Calculated properties

KTiHf2O6 [C2/m] by PBE => magnetic moment 0.1 μB per atom
PbPS3, sheet, +2% biaxial strain in its plane by HSE06 => electron affinity 4.0 eV
MoP [P-6m2] by PBE => C13 149.0 GPa, C33 490.9 GPa, C44 169.4 GPa
FeCo5O8 [R-3m] by r2SCAN => maximum atom-resolved spin moment 4.060 μB